Calculated properties

Calculations on the point defect Sb(Ge) in AgCuHgGeTe₄ (space group I-4) (1/4 substitution) with HSE06 yield a calculated HOMO-LUMO gap of 0.000 eV.

With r2SCANh, we obtain for Ir substituting for Sn in Ca2SnO4 (space group Pbam) (1 in 4) a calculated HOMO-LUMO gap of 1.442 eV, a net μ_spin per cell of 1 μB and a maximum spin magnetic moment on a single atom of 0.591 μB.

Calculations on Li substituting for Cu (site 2 of 2) in Cu3V2O8 (space group P21/c) (1 in 6) with HSE06 (remark: not the ground state) yield a calculated HOMO-LUMO gap of 0.542 eV, a net μ_spin per cell of 4 μB and a maximum spin magnetic moment on a single atom of 0.736 μB.

Calculations on the point defect Hg(Li) in LiLuC₂O₆ (space group R-3) (1/4 substitution) with DD-r2SCANH yield a calculated HOMO-LUMO gap of 3.122 eV, a net μ_spin per cell of 1 μB and a maximum spin magnetic moment on a single atom of 0.517 μB.

Calculations on the point defect Cᵢ⁰ in Si₆C₅Ge (space group C222) (72 atoms/cell) with r2SCAN+SOC yield a calculated HOMO-LUMO gap of 0.064 eV.

With PBEsol, we obtain for Cr substituting for Cu in chalcopyrite CuGaTe2 (space group I-42d) (1 in 10) a calculated HOMO-LUMO gap of 0.058 eV.

Calculations on Te substituting for I in NaICl2 (space group R-3m) (1 in 7) with LDA yield a calculated HOMO-LUMO gap of 0.000 eV.

Calculations on the point defect Ti(Hf) (next to 4 Se and 2 Te) in Hf₃ZrSe₅Te₃ (space group P1) (1/6 substitution) with LDA yield a calculated HOMO-LUMO gap of 0.000 eV.

Calculations on the point defect Oᵢ⁰ in In₂NP (space group Cm) (36 atoms/cell) with HSE06 yield a calculated HOMO-LUMO gap of 0.108 eV.

Calculations on P substituting for Al in beta-Al2TiO5 (space group Cmcm) (1 in 12) with DD-PBE0 yield a calculated HOMO-LUMO gap of 3.413 eV.

Calculations on the point defect S(Ge) in GeAs₂Te₄ (space group R-3m) (1/4 substitution) with HSE06 yield a calculated HOMO-LUMO gap of 0.000 eV.

With vdW-DF2, we obtain for Cd₄Zn₃S₅Te₂ (space group R3m) a calculated HOMO-LUMO gap of 0.000 eV.

Calculations on the point defect Brᵢ⁰ in Cs₂NaAsBr₆ (space group Fm-3m) (30 atoms/cell) with HSE06 yield a calculated HOMO-LUMO gap of 1.628 eV, a net μ_spin per cell of 1 μB and a maximum spin magnetic moment on a single atom of 0.481 μB.

Calculations on the point defect Va(Bi)⁰ in NaFe₂BiO₆ (space group R3) (40 atoms/cell) with HSE06 yield a calculated HOMO-LUMO gap of 0.000 eV, a net μ_spin per cell of 29 μB and a maximum spin magnetic moment on a single atom of 3.569 μB.

With HSE06, we obtain for the point defect Sn(Sb) (site 4 of 6) in In₂GaSb₃ (space group P3m1) (1/18 substitution) a calculated HOMO-LUMO gap of 0.000 eV.

With rVV10, we obtain for Cl substituting for Te (site 2 of 4) in WSTe (space group Cm) (12.5% Cl) a calculated HOMO-LUMO gap of 0.000 eV.

Calculations on the point defect Cr(Ta) in M'-type GdTaO₄ (1/4 substitution) with DD-r2SCANH yield a calculated HOMO-LUMO gap of 2.887 eV, a net μ_spin per cell of 29 μB and a maximum spin magnetic moment on a single atom of 6.961 μB.

Calculations on the point defect I(Te) in ordered PbSe₀.₅Te₀.₅ (space group Pmmn) (1/8 substitution) with LDA yield a calculated HOMO-LUMO gap of 0.000 eV.

Calculations on the point defect Hg(Ga) in ordered In₀.₇₅Ga₀.₂₅Se (space group P3m1) (1/4 substitution) with rev-vdW-DF2 (remark: doubtful: the moment doesn't fit the electron count, so bands are partly filled on this k-mesh) yield a calculated HOMO-LUMO gap of 0.000 eV.

Calculations on the point defect Bi(Te) in Cd₂HgS₂Te (space group I-4m2) (1/5 substitution) with LDA yield a calculated HOMO-LUMO gap of 0.000 eV.

Calculations on the point defect Va(Sb)⁰ (site 5 of 7) in In₅Al₂Sb₇ (space group P1) (42 atoms/cell) with HLE17 yield a calculated HOMO-LUMO gap of 0.000 eV.

With WC, we obtain for the point defect Re(Al) in RuAl₂ (space group I4/mmm) (1/18 substitution) a calculated HOMO-LUMO gap of 0.000 eV.

With PBEsol, we obtain for the point defect B(Si) (next to 2 Ge and 2 Si) in ordered Si₀.₅Ge₀.₂₅Sn₀.₂₅ (space group Pmm2) (+1.5% equibiaxial strain parallel to (001), a {001} plane of the underlying tetragonal lattice, B doping level 25%) a calculated HOMO-LUMO gap of 0.000 eV.

With PBEsol, we obtain for the point defect Pb(Se)⁰ (site 2 of 4) in Pb₆SnSe₇ (space group C2/m) (42 atoms/cell) a calculated HOMO-LUMO gap of 0.000 eV.

Calculations on the point defect Cu(Pd) in BaPdCl₄ (space group Pbcn) (1/4 substitution) with PBEsol yield a calculated HOMO-LUMO gap of 0.565 eV.

Calculations on the point defect Bi(Sn) (next to 2 S and 4 Se) in Pb₃Sn₂S₄Se (space group I4mm) (1/10 substitution) with OFR2 yield a calculated HOMO-LUMO gap of 0.000 eV.

With DD-PBE0, we obtain for the point defect K(Ca) in Ca₄Bi₆O₁₃ (space group Pm) (1/8 substitution) a calculated HOMO-LUMO gap of 1.821 eV, a net μ_spin per cell of 1 μB and a maximum spin magnetic moment on a single atom of 0.227 μB.

Calculations on a free-standing 2D crystal of Pd₅SnSe₂ with HISS yield a calculated HOMO-LUMO gap of 0.000 eV.

With PBEsol, we obtain for the point defect P(Se) in tetragonal AgInSe₂ (1/20 substitution) a calculated HOMO-LUMO gap of 0.000 eV.

Calculations on the point defect Inᵢ⁰ in In₇GaP₇Sb (space group Cm) (32 atoms/cell) with HSE06 yield a calculated HOMO-LUMO gap of 0.000 eV.

With WC, we obtain for a neutral P vacancy (site 2 of 3) in Nb4AsP3 (space group Pc) (32-atom cell) (remark: doubtful) a calculated HOMO-LUMO gap of 0.000 eV.

Calculations on YTiSi₂O₇ (space group C2) with r2SCAN0 yield a calculated HOMO-LUMO gap of 4.583 eV and a maximum spin magnetic moment on a single atom of 0.786 μB.